alpha-quartz silicon dioxide (P3221), oxygen vacancy defect paired with carbon on the silicon site (Vac_O–C_Si), charge +1, spin 1/2, about C1 symmetry, nucleus: O with 2 Si at 1.62 Å, 1.62 Å from the atom with the most spin, the lower in isotropic coupling's size of 2 such
functional: HSE
remark: this charge is never the stable one
principal ¹⁷O hyperfine value (smallest in size): -79.8 MHz
principal ¹⁷O hyperfine value (middle in size): -80.8 MHz
principal ¹⁷O hyperfine value (largest in size): -102 MHz
core-polarization part of the isotropic ¹⁷O hyperfine coupling: 3.91 MHz

α-Al2O3 (R-3c), Zn on Al's site, charge +1, spin 1, about C3 symmetry, nucleus: O with 3 Al at 1.85 to 1.96 Å and 1 Zn at 1.93 Å, 2.71 Å from the atom with the most spin, mean of 3 alike
functional: HSE
principal ¹⁷O hyperfine value (smallest in size): 3.67 MHz
principal ¹⁷O hyperfine value (middle in size): 3.85 MHz
principal ¹⁷O hyperfine value (largest in size): -36.3 MHz
core-polarization part of the isotropic ¹⁷O hyperfine coupling: 11.0 MHz

monoclinic hafnium dioxide (P21/c), silicon on the hafnium site (Si_Hf), charge -1, spin 1/2, about C1 symmetry, nucleus: O with 1 Si at 1.67 Å and 2 Hf at 2.10 to 2.18 Å, 1.67 Å from the atom with the most spin
functional: HSE
principal ¹⁷O hyperfine value (smallest in size): -39.8 MHz
principal ¹⁷O hyperfine value (middle in size): -40.7 MHz
principal ¹⁷O hyperfine value (largest in size): -67.6 MHz
core-polarization part of the isotropic ¹⁷O hyperfine coupling: 6.50 MHz